Calculated properties

With PBEsol on HSE06 geometries, we obtain for Ge at the Al position paired with B at the Al position in wurtzite AlN (P6_3mc) (charge 0, spin 1/2, about C1 symmetry, nucleus: Al with 4 N at 1.88 to 1.89 Å, 3.18 Å from the atom with the most spin) (remark: this charge is never the stable one) a quadrupole coupling eQVzz/h of ²⁷Al of 1.50 MHz and a net spin on the atom (in its Voronoi cell) of 0.010 electrons.